Task: estimate the HSE06 result for La2NiZn3 (space group Pmm2, no. 25).
Answer: near-Fermi-level density of states (DOS, window half-width ≈ 0.4 eV) 0.651 states/eV per atom

Task: estimate the r2SCAN result for v_Pt[0] (next to 3 Au, 6 Cu and 3 Pt) in Pt3Au2Cu4 (space group C2/m, no. 12) (36-atom host supercell).
Answer: near-Fermi-level density of states (DOS, window half-width ≈ 0.4 eV) 0.424 states/eV per atom